Simulation summary

When In2O3:Bi (Ia-3, [Bi] = 4.8×10²⁰ cm⁻³, 1.56% of In sites) (q = 0 dopants repeated periodically, site bonded to 6 O, r2SCAN lattice constants of the undoped host, site point group -3) is calculated with DFT-r2SCAN (remark: not checked against measurements; another form is close in energy, and other methods may prefer it), the mean nearest-neighbor distance of Bi is 2.320 Å, the displacement of Bi from the lattice site is 0.00 Å, the mean nearest-neighbor distance of the replaced atom in the undoped host is 2.183 Å, the mean linear lattice strain if the cell were freed is 0.150 %, the linear lattice strain per dopant density is 3.15 Å³ and the calculated change in the band gap from the dopants' lattice strain alone is -0.026 eV.